Within r²SCAN+rVV10, the reaction Sn-O-H* + Ti(OMe)4 → Sn-O-Ti(OMe)3* + MeOH (next cycle's ligand exchange; following O-H* + SnCl4 → O-SnCl3* + HCl and then O-SnCl3* + H2O → O-SnCl2(OH)* + HCl and then O-SnCl2(OH)* + H2O → O-SnCl(OH)2* + HCl and then O-SnCl(OH)2* + H2O → O-Sn(OH)3* + HCl; the grafted Sn is bonded to one O and one OH of the surface) on (101) surface of α-cristobalite SiO₂ with 4.9 Q³ silanols per nm² (slab area 1.63 nm² per cell) (remark: the starting surface has a lower form) is found to have a ZPE correction to the pre-reaction adsorption energy of 0.04 eV.

The ligand transfer F* + HBr → Br* + HF, which hands Br to a top Li atom (originally bonded to 5 F) on LiF(100) (1.18 nm² cell) was studied in r²SCAN+rVV10, where its ZPE correction to the adsorption energy before reaction equals 0.04 eV and its zero-point energy correction to the reaction energy, from separated reactants to separated products equals 0.05 eV.